Simulation summary

formula	symmetry	case	functional	result
iron cobaltite	Imma, no. 74	-	r2SCAN+U	rms displacement at 298 K (O, a) 0.067 Å; rms displacement at 298 K (O, b) 0.070 Å; rms displacement at 298 K (O, c) 0.068 Å
BiRbS2	R-3m, no. 166	-	HSE06 + SOC	undoped conductivity over relaxation time (a, 900 K) 0.0031 ×10¹⁸ per Ω m s; undoped conductivity over relaxation time (c, 900 K) 0.00024 ×10¹⁸ per Ω m s
HgS3Zn2	Fdd2, no. 43	-	r2SCAN + SOC	undoped conductivity over relaxation time (a, 900 K) 0.00094 ×10¹⁸ per Ω m s; undoped conductivity over relaxation time (b, 900 K) 0.00082 ×10¹⁸ per Ω m s; undoped conductivity over relaxation time (c, 900 K) 0.00086 ×10¹⁸ per Ω m s
Pb6S5	C2/m	holes	HSE06 + SOC	highest power factor over relaxation time (300 K) 8.5 ×10¹⁰ W/(m K² s); highest power factor over relaxation time (600 K) 19 ×10¹⁰ W/(m K² s); highest power factor over relaxation time (900 K) 20 ×10¹⁰ W/(m K² s)
Nb4O6Sr	P4/mmm, no. 123	-	r2SCAN meta-GGA	resistivity rise at 300 K 0.42 % per K; resistivity at 77 K 3.5 μΩ cm; resistivity of 8nm wire along best of three axes at 300 K 40 μΩ cm; current weighted mean free path at 300 K 7.0 nm; Drude lifetime at 300 K 13 fs; electronic thermal conductivity by Wiedemann Franz at 300 K 19 W/(m K)
BiCuO3	Pnma, no. 62	-	r2SCAN meta-GGA	rms displacement at 298 K (Bi, a) 0.084 Å; rms displacement at 298 K (Bi, b) 0.078 Å; rms displacement at 298 K (Bi, c) 0.092 Å; rms displacement at 298 K (Cu, a) 0.083 Å; rms displacement at 298 K (Cu, b) 0.072 Å; rms displacement at 298 K (Cu, c) 0.096 Å
GeMgMn	P4/nmm, no. 129	-	r2SCAN meta-GGA	compliances at 0 K (S11 + S12) 7.43 1/TPa; compliances at 0 K (S13) -1.93 1/TPa; compliances at 0 K (S33) 8.17 1/TPa
Ba3O4Zn	R-3c, no. 167	hole carriers	HSE06 + SOC	Seebeck coefficient at 600 K (doping 1e+18 per cm³) 757 μV/K; Seebeck coefficient at 600 K (doping 1e+19 per cm³) 558 μV/K; Seebeck coefficient at 600 K (doping 1e+20 per cm³) 361 μV/K; Seebeck coefficient at 600 K (doping 1e+21 per cm³) 174 μV/K